Simulation summary

formula & symmetry & case & functional & remark & mean transverse strain [%] \\
\hline
YHCl₂ & P6₃/mmc, no. 194 & -0.5% [1-100] uniaxial strain & r2SCAN+D3(BJ) & - & 0.106 \\
stannite copper cadmium germanium selenide & - & -2.4% [110] uniaxial strain & r2SCAN meta-GGA & - & 0.803 \\
Na₄HgP₂ & R-3m, no. 166 & -0.75% [0001] uniaxial strain & DFT (PBEsol) & - & 0.139 \\
AgPtB & P-3m1 & -3% uniaxial strain along [11-20] & r2SCAN meta-GGA & - & 1.302 \\
Nb₄Mo₃Ni₂ & P-3m1, no. 164 & -0.75% [1-100] uniaxial strain & r2SCAN meta-GGA & - & 0.294 \\
NpNi₂Ge₂ & P4/mmm, no. 123 & +1% [001] uniaxial strain & DFT (PBEsol) & doubtful: the reference from which the result counts may be unsound & -0.428 \\
CuCd2GaS4 & I-42m & -1.5% uniaxial strain along [001] & HSE06 hybrid DFT & - & 0.606 \\
GeSb4Se7 & P-3m1 & +1% uniaxial strain along [1-100] & r2SCAN+rVV10 & - & -0.314 \\
Ca2Ir4InGe3 & P-4m2 & -1.2% uniaxial strain along [001] & r2SCAN meta-GGA & - & 0.499 \\
wurtzite cadmium selenide & - & -1.2% [1-100] uniaxial strain & HSE06 hybrid DFT & - & 0.417 \\
laitakarite (Bi4Se3) & R-3m & +1.2% uniaxial strain along [11-20] & r2SCAN+D3(BJ) & - & -0.455 \\
La2IrIn8 & P4/mmm & +2% uniaxial strain along [110] & r2SCAN meta-GGA & - & -0.552 \\
μ-Nb₆Co₇ & R-3m, no. 166 & -2% [0001] uniaxial strain & DFT (PBEsol) & - & 0.592 \\
PuF3 & P63/mmc & +0.8% uniaxial strain along [11-20] & DFT (PBEsol) & - & -0.261 \\
CoNiCl₆ & P-31m, no. 162 & +3% [0001] uniaxial strain & rev-vdW-DF2 & - & -0.358 \\
Pd20AgAu3 & I4/mmm & +1.6% uniaxial strain along [110] & r2SCAN meta-GGA & - & -0.698 \\
Ce₂AsCl₂I & P4mm, no. 99 & +1% [001] uniaxial strain & DFT (PBEsol) & - & -0.278 \\
tantalum phosphide (TaP) & I4₁md, no. 109 & -1% [001] uniaxial strain & r2SCAN meta-GGA & - & 0.269 \\
NbCo₂NiSi₅ & P3m1, no. 156 & +1.5% [1-100] uniaxial strain & r2SCAN meta-GGA & - & -0.427 \\
SrIrGe₃ & I4mm, no. 107 & -0.75% [110] uniaxial strain & r2SCAN meta-GGA & - & 0.206 \\
Mn3N2 & I4/mmm & -1.5% uniaxial strain along [001] & DFT (PBEsol) & not the ground state & 0.425 \\
NbSe2 & P63mc & -1% uniaxial strain along [11-20] & r2SCAN+D3(BJ) & - & 0.310 \\
Pb₄SnS₃Se₂ & I4/mmm, no. 139 & +1% [110] uniaxial strain & HSE06 hybrid DFT & - & -0.092 \\
SrAg₃Al₂ & P6/mmm, no. 191 & -1.5% [0001] uniaxial strain & r2SCAN meta-GGA & - & 0.498 \\
Ti₈AgPdZn₂ & I4/mmm, no. 139 & -0.5% [001] uniaxial strain & r2SCAN meta-GGA & - & 0.211 \\
ScBi₃Sb₂Te₉ & P3m1, no. 156 & +0.5% [11-20] uniaxial strain & HSE06+D3 & - & -0.150 \\
NaLi₂Rh₃S₆ & R-3, no. 148 & +0.8% [0001] uniaxial strain & HSE06 hybrid DFT & - & -0.134 \\
Ag₂CuAlSe₄ & I-4, no. 82 & +1.2% [001] uniaxial strain & r2SCAN meta-GGA & - & -0.509 \\
MgMnSi & P4/nmm & -1.2% uniaxial strain along [001] & DFT (PBEsol) & - & 0.293 \\
In₅AlP₅Sb & P3m1, no. 156 & -1% [1-100] uniaxial strain & r2SCAN meta-GGA & - & 0.297 \\
InGa₅B₂P₈ & R3m, no. 160 & +0.8% [0001] uniaxial strain & r2SCAN meta-GGA & - & -0.158 \\
Ti₄Mn₃Fe & I4/mmm, no. 139 & +1.6% [001] uniaxial strain & r2SCAN meta-GGA & - & -0.379 \\